Simulation summary

r2SCAN+rVV10 run on (001)-oriented monoclinic HfO2 after surface hydroxylation (7.6 × 10¹⁴ OH/cm² in bridging sites), surface Hf atom (bonded to 7 O; 1.3 Å below the adsorbate-free surface's top heavy atom) beside reacted XeF2 (split into Xe (with no bond to the surface) and 2 × F (on Hf)), surface concentration Γ = 0.95 nm⁻² (remark: other products may be lower) finished: shortest Hf-O bond distance = 2.02 Å, largest bonded Hf–O distance = 2.34 Å